First-principles data

rubidium lithium tin chloride (RbLiSnCl₆) (P312), at 4 GPa by r2SCAN meta-GGA -> change in volume -16.64 %
InGa₃PSb₃ (Pmm2) by vdW-DF3-opt1 -> volume 27.8 Å³/atom